{"compound": "tetragonal AgGa3Y4", "space_group": "P4/mmm", "method": "r²SCAN", "absorption cross section per unit volume of a small sphere in water from 400 to 700 nm [μm²/μm³]": 15, "absorption cross section per unit volume of a small sphere in water from 700 to 1350 nm [μm²/μm³]": 3.8}
{"compound": "triclinic IrMg4Sn", "space_group": "P-1", "method": "r²SCAN", "nearest-neighbour spacing d(Ir–Ir) [Å]": 2.48, "distance between the nearest magnesium and iridium atoms [Å]": 2.61, "distance between the nearest magnesium and tin atoms [Å]": 2.95}